DFT-r2SCAN run on trigonal ordered Ba0.5Sr0.5AuGa in #164 finished: formation energy per atom = -0.7 eV atom⁻¹
r²SCAN shifted to the HSE06 gap run on monoclinic Ag2ZrSeS2 in #12 finished: refractive index at 589 nm for light polarized at 8° to a = 3.09, refractive index along the b axis at 589 nm = 3.55, principal refractive index at 589 nm (axis nearly normal to the ab plane) = 3.69
DFT-r2SCAN run on tetragonal Cr3FeAl2 in #99 finished: main component Vzz of the EFG tensor at Fe = -1.67 ×10²¹ V/m², asymmetry parameter η of the Fe EFG tensor = 0.00
r²SCAN+rVV10 shifted to the HSE06 gap run on Rb2ThI4Br2 in C2/m finished: E_onset (direct absorption, α = 1/μm) = 4.23 eV, computed excess of the optical onset over the energy gap = 0.24 eV, E_onset (direct absorption, α = 10/μm) = 4.36 eV, direct-transition absorption coefficient α(589 nm) = 0.00 per μm, ideal PCE at 0.5 μm absorber thickness (direct transitions only) = 0.0 %
DFT-r2SCAN run on monoclinic SrAu in #11 finished: colour parameter L* = 76, a* coordinate in CIELAB color space = 8, CIELAB b* = 22, CIE 1976 a,b chroma = 23
r²SCAN+rVV10 run on orthorhombic CsBaUSe4 in #63 finished: average Bader volume per Cs atom = 37.6 Å³, average Bader volume per Ba atom = 32.0 Å³, average Bader volume per U atom = 19.0 Å³, average Bader volume per Se atom = 39.4 Å³
DFT-r2SCAN run on Y2Ag3Cd3 in R3m finished: ωp = 4.35 eV, Fermi velocity vF (rms) = 5.44 ×10⁵ m/s, product of electrical resistivity ρ and carrier mean free path λ = 15.8 ×10⁻¹⁶ Ω m², lowest free-carrier plasma energy = 4.29 eV, maximum Drude plasma frequency = 4.45 eV, electrical resistivity times electron mean free path (ρ·λ) for transport along the best axis = 15.5 ×10⁻¹⁶ Ω m²
r²SCAN+rVV10 run on triclinic RbPH in #1 finished: rubidium 4p occupation number per atom = 6.0, band center ε_4p − E_VBM of occupied Rb states = -11.29 eV, phosphorus 3p occupation number per atom = 4.0, band center ε_3p − E_VBM of occupied P states = -2.14 eV, hydrogen 1s occupation number per atom = 1.0, band center ε_1s − E_VBM of occupied H states = -5.76 eV
DFT-r2SCAN run on orthorhombic CaZr4N6 in #63 finished: formation energy per atom = -1.8 eV atom⁻¹
DFT-r2SCAN run on monoclinic Ba8Ag2Si in #8 finished: barium 5p occupation number per atom = 6.0, occupied Ba 5p band center relative to the Fermi level = -14.58 eV, silver 4d occupation number per atom = 9.9, occupied Ag 4d band center relative to the Fermi level = -4.85 eV, silicon 3p occupation number per atom = 4.4, occupied Si 3p band center relative to the Fermi level = -1.21 eV
DFT-r2SCAN run on orthorhombic CaRu2PN in #63 finished: average QTAIM charge of Ca = 1.42 e, average QTAIM charge of Ru = 0.17 e, average QTAIM charge of P = -0.49 e, average QTAIM charge of N = -1.28 e
DFT-r2SCAN run on rhombohedral Sr3YPt8 in #160 finished: yttrium 4d occupation number per atom = 2.0, occupied Y 4d band center relative to the Fermi level = -3.20 eV, platinum 5d occupation number per atom = 9.1, occupied Pt 5d band center relative to the Fermi level = -3.31 eV